Simulation summary

Formula  Symmetry  Theory  Result
CsNpPo2  P63/mmc  r2SCAN+rVV10  me* (∥ ab) 0.55 m0; electron effective mass along c 0.79 m0
tetragonal YAuSe2  P-42_1m, tetragonal  DFT-r2SCAN  me* (∥ ab) 0.22 m0; electron effective mass along c 0.30 m0
Ga(OH)3  R-3  DFT-r2SCAN  me* (∥ ab) 0.39 m0; electron effective mass along c 0.38 m0
monoclinic CaN2I2  C2/m, monoclinic  r2SCAN+rVV10  effective electron mass along a* 0.54 m0; electron m* (∥ b) 0.77 m0; electron effective mass along c 5.1 m0
rhombohedral SrTcF6  R-3, rhombohedral  DFT-r2SCAN  me* (∥ ab) 7.9 m0; electron effective mass along c 7.7 m0
monoclinic Ag3TcCl7  Cm, monoclinic  r2SCAN+rVV10  electron m* (∥ b) 5.7 m0; electron effective mass along [10−1] 6.4 m0; effective electron mass at 17° to the [101] direction 7.6 m0
monoclinic NiP4O12  C2/c, monoclinic  r2SCAN+U  electron effective mass along a direction 15° from [001] 8.3 m0; electron m* (∥ b) 19 m0; mn* at 15° to the bc-plane normal 35 m0
triclinic C8H12Cd2O11  P-1, triclinic  r2SCAN+rVV10  me* at 10° from b 3.9 m0; mn* at 28° to the bc-plane normal 9.7 m0; effective electron mass at 10° to the [1−11] direction 15 m0
Rb2(N3)I  P4/mbm  r2SCAN+rVV10  me* (∥ ab) 0.55 m0; electron effective mass along c 2.8 m0
CuCo3(PO4)4  Pm  r2SCAN+U  electron m* (∥ b) 0.53 m0; electron effective mass along [101] 5.3 m0; electron effective mass at 26° from the a axis 32 m0
monoclinic Na2SrI2Br2  C2/m, monoclinic  r2SCAN+rVV10  electron m* (∥ b) 0.32 m0; electron effective mass at 7° from the a axis 0.34 m0; me* (7° from c*) 0.35 m0
CuZn2(AsO4)2  P-1  DFT-r2SCAN  electron mass parallel to the a-axis 6.5 m0
hexagonal RbGa3(SeO3)2F6  P6_3mc, hexagonal  DFT-r2SCAN  me* (∥ ab) 3.9 m0; electron effective mass along c 6.7 m0
triclinic C8H21NO4S  P-1, triclinic  r2SCAN+rVV10  effective electron mass at 11° to the [10−1] direction 1.1 m0; me* at 4° from b 1.3 m0; effective electron mass at 8° to the [1−11] direction 1.7 m0
orthorhombic ordered Cs0.5Rb0.5C  Pnma, orthorhombic  DFT-r2SCAN  electron m* (∥ b) 1.0 m0; electron mass parallel to the a-axis 1.1 m0; electron effective mass along c 4.2 m0
monoclinic PtIr2(NH3)10Cl10  C2/m, monoclinic  r2SCAN+rVV10  electron m* (∥ b) 0.25 m0; electron mass parallel to the a-axis 1.3 m0